DFT-PBEsol run on LaAgO3 [#221] finished: formation energy = -1.58 eV/atom
PW91 run on ordered CoGe0.25Si0.75 [#146] (remark: doubtful: it includes the strain energy of another functional's geometry) finished: formation energy = -0.42 eV/atom
DFT-PBEsol run on Zn2SSe [P-4m2] finished: formation energy = -0.73 eV/atom
DFT (LDA) run on Ge2Al2Te5 [#164] finished: formation energy = -0.24 eV/atom
RPBE run on HfTi2N3 [C2/m], C2/m order finished: formation energy = -1.73 eV/atom
MACE-MPA-0 (machine-learned potential) run on In6AlGaSe8 [Amm2] finished: formation energy = -0.54 eV/atom
DFT (r2SCAN) run on ordered YPt4Ga0.5Al0.5 [#65] (remark: doubtful: it includes the strain energy of another functional's geometry) finished: formation energy = -1.01 eV/atom
DFT-PBE run on In3GaAl2As6 [#156] (remark: doubtful: it includes the strain energy of another functional's geometry) finished: formation energy = -0.31 eV/atom
DFT (r2SCAN) run on Cd2SeTe [R-3m] finished: formation energy = -0.50 eV/atom
DFT-PBEsol run on Ag3CuSn2 [#71] finished: formation energy = 0.03 eV/atom
MACE-MPA-0 (machine-learned potential) run on Pb2HgSe2Te [#71] finished: formation energy = -0.34 eV/atom
DFT-PBEsol run on TiMoN [I-4m2] (remark: doubtful: it includes the strain energy of another functional's geometry) finished: formation energy = -0.96 eV/atom
DFT-PBE run on Sc5Al2N7 [#12] (remark: doubtful: it includes the strain energy of another functional's geometry) finished: formation energy = -1.66 eV/atom
SevenNet-l3i5 (machine-learned potential) run on HfGeZr2S8 [#111] finished: formation energy = -1.04 eV/atom
DFT-PBEsol run on CsAlSe2 [#227] finished: formation energy = -0.82 eV/atom
DFT (LDA) run on Cr3GeP [#113] (remark: doubtful: it includes the strain energy of another functional's geometry) finished: formation energy = 0.10 eV/atom
DFT-PBEsol run on SnSi5C3Ge3 [#8] finished: formation energy = 0.23 eV/atom
r²SCAN+rVV10 run on SbFeO3 [#161] (remark: not the ground state; doubtful: it includes the strain energy of another functional's geometry) finished: formation energy = -1.49 eV/atom
PET-OMat-S (machine-learned potential) run on ordered Ta0.5Nb0.5C [#25] finished: formation energy = -0.19 eV/atom
optB88-vdW run on nickel tungstate [#65], FM finished: formation energy = -1.89 eV/atom; vs measured: NiWO4 (P2/c): formation enthalpy -1128 kJ/mol (298 K)
PBE+U run on RbFe2F7 [#65] finished: formation energy = -2.72 eV/atom
DFT (r2SCAN) run on CdSn5S6 [#35] (remark: doubtful: it includes the strain energy of another functional's geometry) finished: formation energy = -0.34 eV/atom
DFT-PBEsol run on monoclinic zirconia [#14] finished: formation energy = -3.53 eV/atom; vs measured: formation enthalpy -1100.6 kJ/mol (baddeleyite)
r²SCAN+D3(BJ) run on ordered AgGaSe1.5Te0.5 [#156] finished: formation energy = -0.06 eV/atom
DFT-PBE run on Sr2RuZrO6 [P4/mmm] finished: formation energy = -2.52 eV/atom
DFT-PBE run on ordered PtNiSi0.5Ge1.5 [#6] (remark: doubtful: it includes the strain energy of another functional's geometry) finished: formation energy = -0.40 eV/atom
DFT (LDA) run on barium monogermanide [#63] finished: formation energy = -0.68 eV/atom
SCAN run on IrRu3O8 [#65] (remark: doubtful: it includes the strain energy of another functional's geometry) finished: formation energy = -1.16 eV/atom
DFT-PBEsol run on ordered CdS0.5Te0.5 [#166] finished: formation energy = -0.35 eV/atom
rev-vdW-DF2 run on InGa5N6 [Cm] (remark: doubtful: it includes the strain energy of another functional's geometry) finished: formation energy = -0.42 eV/atom
SevenNet-0 (machine-learned potential) run on TaMoCN [P3m1] finished: formation energy = -0.42 eV/atom
DFT-PBE run on PtCuAlAs [#31] finished: formation energy = -0.33 eV/atom